Compound  System  Functional  Remark  Result
pristine (001) facet of anatase TiO₂  etch step CH3Cl(g) → CH3 (on 1 O) + Cl (on 1 Ti), with the surface's Ti-O parted (CH3Cl breaking its C-Cl bond), A = 1.28 nm² per surface cell  ωB97M-V//r2SCAN+rVV10  not checked against measurements; the surface is metastable, as it has a lower form  E_ads before reaction (negative = bound) -0.59 eV; reaction energy from the separated reactants to the product -1.45 eV
(100) surface of β-ZrF₄  ligand transfer F* + Al(C2H5)3 → C2H5* + AlF(C2H5)2, which hands C2H5 to a top Zr atom (originally bonded to 6 F), A = 1.54 nm² per surface cell  r2SCAN+rVV10  not checked against measurements  E_ads before reaction (negative = bound) -1.05 eV; ΔE_rxn (separated reactants → adsorbed products, before desorption) -1.93 eV; energy change of reaction at infinite separation of reactants and products, using the lowest-energy form of the surface found -0.14 eV
(0001) surface of β-Si₃N₄ covered with NH₂ (6.0 nm⁻²) and NH (6.0 nm⁻²)  reaction Si-N-H* + AlMe3 → Si-N-AlMe2* + CH4 (next cycle's ligand exchange; following N-H* + SiCl4 → N-SiCl3* + HCl and then N-SiCl3* + NH3 → N-SiCl2(NH2)* + HCl and then N-SiCl2(NH2)* + NH3 → N-SiCl(NH2)2* + HCl and then N-SiCl(NH2)2* + NH3 → N-Si(NH2)3* + HCl; the grafted Si is bonded to one NH of the surface), lateral cell size 1.50 nm²  HSE06-D3(BJ)//r2SCAN+rVV10 with a CCSD(T) cluster correction  not checked against measurements  adsorption energy E_ads of the reactant (negative = exothermic) -1.61 eV; reaction energy with reactants and products at infinite separation -2.16 eV; energy of the adsorbed products relative to the separated reactants, prior to desorption -2.27 eV; desorption energy E_des of the gaseous product 0.11 eV
2×2 adatom structure of clean Si(111)  reaction GeH3SiH3(g) → GeH3* + SiH3* (dissociative adsorption; GeH3 goes to the Si adatom and SiH3 to the Si rest atom) at an adatom and the nearest rest atom (bare Si and bare Si), lateral cell area of 1.54 nm²  rev-vdW-DF2//r2SCAN+rVV10  not checked against measurements  E_ads before reaction (negative = bound) -0.40 eV; reaction energy relative to the separated reactants -1.98 eV
hydroxylated cubic bixbyite Y₂O₃(111) with 3.1 bridging OH groups per nm²  reaction O-Y(C5H5)2* + H2O → O-Y(C5H5)(OH)* + CpH (co-reactant's ligand exchange; following O-H* + YCp3 → O-Y(C5H5)2* + CpH; the grafted Y is bonded to one O and one OH of the surface), lateral cell area of 1.94 nm²  r2SCAN+rVV10  not checked against measurements  E_ads before reaction (negative = bound) -1.13 eV; energy of the separated products relative to the separated reactants 0.19 eV; energy of the separated products relative to the separated reactants, at the best site found -0.22 eV; ΔE_rxn from the separated reactants to the adsorbed products, prior to desorption -0.40 eV; E_des of the gaseous product 0.58 eV
α-cristobalite SiO2(101) with 4.9 single silanols per nm²  reaction O-SiH(NMe2)2* + Me2NNH2 → O-SiH(NMe2)(NHNMe2)* + HNMe2 (co-reactant's ligand exchange; following O-H* + SiH(NMe2)3 → O-SiH(NMe2)2* + HNMe2; the grafted Si is bonded to one O of the surface), 1.63 nm² cell  RPBE//r2SCAN+rVV10  not checked against measurements  adsorption energy E_ads of the reactant (negative = exothermic) -0.33 eV; reaction energy with reactants and products at infinite separation 0.17 eV; E(separated products) − E(separated reactants) at the best site found -0.02 eV; energy of the adsorbed products relative to the separated reactants, prior to desorption 0.06 eV; desorption energy E_des of the gaseous product 0.11 eV
Si0.5Ge0.5(100)-(2×1), with one H on each dimer atom  etch step (*Ge)2(*SiH)Ge• + CH2F2(g) → (*Ge)2(*SiH)GeF + CH2F(g) (the dangling bond taking F from CH2F2), 1.22 nm² cell  rev-vdW-DF2//r2SCAN+rVV10  not checked against measurements; one random arrangement of the alloy  adsorption energy E_ads before reaction (negative = exothermic) -0.19 eV; ΔE_rxn with reactants and products at infinite separation 0.45 eV; ΔE (separated reactants → adsorbed products) 0.23 eV; desorption energy of the gas-phase product 0.22 eV
otherwise H-covered AlN(0001)  reaction GeH4(g) + NH2* → NH(GeH3)* + H2(g) (exchange with a surface group; the two bonds swap partners) at a surface Al atom, H on three top atoms in four, a neighbouring Al bears H, 1.00 nm² cell  RPBE//r2SCAN+rVV10  not checked against measurements; the surface rearranged as it relaxed  E_ads before reaction (negative = bound) -0.25 eV; energy of the separated products relative to the separated reactants 0.61 eV; ΔE_rxn from the separated reactants to the adsorbed products, prior to desorption 0.51 eV; E_des of the gaseous product 0.10 eV
non-crystalline HfO₂ bearing 6.7 surface OH groups per nm²  reaction O-Zr(C5H5)(NMe2)2* + H2O → O-Zr(C5H5)(NMe2)(OH)* + HNMe2 (co-reactant's ligand exchange; following O-H* + ZrCp(NMe2)3 → O-Zr(C5H5)(NMe2)2* + HNMe2; the grafted Zr is bonded to one O and one OH of the surface), lateral cell size 1.19 nm²  rev-vdW-DF2//r2SCAN+rVV10  not checked against measurements; one patch of a glass that a learned potential made  adsorption energy E_ads of the reactant (negative = exothermic) -0.77 eV; reaction energy with reactants and products at infinite separation -0.41 eV; E(separated products) − E(separated reactants) at the best site found -0.89 eV; energy of the adsorbed products relative to the separated reactants, prior to desorption -0.52 eV; desorption energy E_des of the gaseous product 0.11 eV
bare zinc-blende ZnS(110)  etch step CF3I(g) → CF3 (on 1 S) + I (on 1 Zn) (CF3I breaking its C-I bond), 1.22 nm² cell  r2SCAN+rVV10  not checked against measurements  E_ads before reaction (negative = bound) -0.58 eV; reaction energy from the separated reactants to the product -1.00 eV
6-fold site of α-AlF₃(011̄2)  ligand transfer F* + HI → I* + HF, which hands I to a top Al atom (originally bonded to 6 F), A = 1.92 nm² per surface cell  rev-vdW-DF2//r2SCAN+rVV10  not checked against measurements  E_ads before reaction (negative = bound) -0.70 eV; ΔE (separated reactants → separated products) 0.51 eV; ΔE_rxn (separated reactants → adsorbed products, before desorption) -0.88 eV; desorption energy (E_des) of the gas-phase product 1.39 eV
clean Si–Co–Si-terminated CoSi₂(111)  etch step CF4(g) → CF3 (on 1 Co) + F (on 1 Si) (CF4 breaking its C-F bond), A = 1.10 nm² per surface cell  RPBE//r2SCAN+rVV10  not checked against measurements  E_ads before reaction (negative = bound) 0.08 eV; reaction energy from the separated reactants to the product -0.31 eV; ΔE_rxn for the same dissociation from isolated reactants to the lowest-energy product located (not necessarily the bonding shown in the equation) -0.61 eV
adsorbate-free rutile-type SnO₂(110)  ligand transfer O* + Htfac → O-H* + tfac* (tfac = trifluoroacetylacetonate), which hands tfac to a top Sn atom (originally bonded to 5 O), A = 1.29 nm² per surface cell  rev-vdW-DF2//r2SCAN+rVV10  not checked against measurements; sensitive to the slab's thickness  E_ads before reaction (negative = bound) -1.46 eV; reaction energy from the separated reactants to the product -2.49 eV
amorphous Si₂N₂O terminated with 1.7 NH₂, 3.4 OH and 3.4 NH groups per nm²  etch step (*O)Si(OH)3 + H2O(g) → *OH + Si(OH)4(g) (H2O breaking the last Si-O back bond; once the site has reacted with 2 H2O), at the silicon atom originally bound to oxygen at 1.62, 1.63, 1.63 and 1.68 Å, with the 1.68 Å bond being cleaved, 1.18 nm² slab model  RPBE//r2SCAN+rVV10  not checked against measurements; one patch of a glass that a learned potential made; one site of one small amorphous model; the surface is metastable, as it has a lower form  adsorption energy E_ads before reaction (negative = exothermic) -0.12 eV
mono-H-terminated Ge(100)-(2×1) (one H bonded to each dimer atom)  etch step (*Ge)2GeI2 + I(g) → (*Ge)GeI3 + *Ge• (I• breaking the Ge-Ge back bond; once the site has reacted with 1 HI), A = 1.28 nm² per surface cell  HSE06-D3(BJ)//r2SCAN+rVV10  not checked against measurements; without the halogen atom's spin-orbit coupling  E_ads before reaction (negative = bound) -0.76 eV; reaction energy from the separated reactants to the product -0.92 eV
4H-SiC(0001), with one F on each top Si atom  etch step (*C)3SiF + F(g) → (*C)2SiF2 + *C• (F• breaking the Si-C back bond, from the Si side), 0.98 nm² cell  HSE06-D3(BJ)//r2SCAN+rVV10 with a ωB97M-V cluster correction  not checked against measurements; on the hexagonally stacked one of this polytype's two terraces  E_ads before reaction (negative = bound) -0.04 eV; reaction energy from the separated reactants to the product -1.22 eV
bare MgO(100)  ligand transfer O* + CF4 → O-CF3* + F*, which hands F to a top Mg atom (originally bonded to 5 O), 1.41 nm² cell  ωB97M-V//r2SCAN+rVV10  not checked against measurements  E_ads before reaction (negative = bound) -0.26 eV; reaction energy from the separated reactants to the product -0.59 eV
α-Al₂O₃(0001), hydroxylated, 15.3 bridging OH groups/nm²  reaction O-AlMe(OiPr)* + O3 → O-Al(OiPr)(CH2-OOOH)* (oxidant's insertion; following O-H* + AlMe2(OiPr) → O-AlMe(OiPr)* + CH4; the grafted Al is bonded to one O and one OH of the surface), lateral cell area of 1.37 nm²  rev-vdW-DF2//r2SCAN+rVV10  not checked against measurements; an electron probably moves on adsorption; its electronic state is in doubt; the surface has already gained unpaired spins  E_ads before reaction (negative = bound) -0.72 eV
bare InN(112̄0)  reaction Ga(CH3)3(g) → Ga(CH3)2* + CH3* (dissociative adsorption; Ga(CH3)2 goes to the N atom and CH3 to the In atom) at two bonded surface atoms (bare In and bare N), lateral cell area of 1.40 nm²  HSE06-D3(BJ)//r2SCAN+rVV10  not checked against measurements  E_ads before reaction (negative = bound) -2.07 eV; reaction energy relative to the separated reactants -2.36 eV
clean GaN(0001) with a 2×2 Ga-adatom reconstruction  reaction NH2N(CH3)2(g) → NH2* + N(CH3)2* (dissociative adsorption; NH2 goes to the Ga rest atom and N(CH3)2 to the Ga adatom) at an adatom and the nearest rest atom (bare Ga and bare Ga), lateral cell area of 1.05 nm²  r2SCAN+rVV10  not checked against measurements  E_ads before reaction (negative = bound) -1.63 eV; reaction energy relative to the separated reactants -3.58 eV
bare wz-ZnO(101̄0)  ligand transfer O* + SOF2 → O-SOF* + F*, which hands F to a top Zn atom (originally bonded to 3 O), A = 1.34 nm² per surface cell  HSE06-D3(BJ)//r2SCAN+rVV10  not checked against measurements  E_ads before reaction (negative = bound) -0.91 eV; reaction energy from the separated reactants to the product -2.18 eV
bare TiN(100)  reaction H2O → OH* + H* (dissociative adsorption), 1.16 nm² cell  RPBE//r2SCAN+rVV10  not checked against measurements; its electronic state is in doubt  E_ads before reaction (negative = bound) -0.18 eV; reaction energy relative to the separated reactants 0.04 eV
fluorinated monoclinic ZrO2(-111), with 18.0 F per nm²  ligand transfer F* + SOCl2 → Cl* + SOFCl, which hands Cl to a top Zr atom (originally bonded to 5 F and 3 O), 1.33 nm² cell  rev-vdW-DF2//r2SCAN+rVV10  not checked against measurements; the starting site has a lower form; the surface is metastable, as it has a lower form  E_ads before reaction (negative = bound) -0.53 eV
diamond (111) (H-terminated apart from the reacting site)  reaction NH3(g) → NH2* + H* (dissociative adsorption) at two neighbouring top atoms (bare C and bare C), lateral cell area of 0.88 nm²  ωB97M-V//r2SCAN+rVV10  not checked against measurements; a structure isn't fully relaxed; its electronic state is in doubt  E_ads before reaction (negative = bound) -0.24 eV; reaction energy relative to the separated reactants -3.72 eV